First-principles data

1. aminated monoclinic HfO2(001), with 3.8 bridging NH2 and 3.8 bridging OH per nm², reaction [C6H5N]H* + HfCl4 → [C6H5N]HfCl3* + HCl at a full inhibitor layer of aniline (bound by aniline + NH2* → C6H6N* + NH3; 3.8 per nm²), less one molecule per cell,, 1.06 nm² cell, gas at 10 Pa: transition-state theory on ωB97M-V//r2SCAN+rVV10 (remark: not checked against measurements; from a constrained structure, not a true saddle; the slab has a lower form; the true top may be higher; with estimated vibrations) log10 of the rate constant of the reaction from the adsorbed state in s⁻¹ (250 °C) -2.1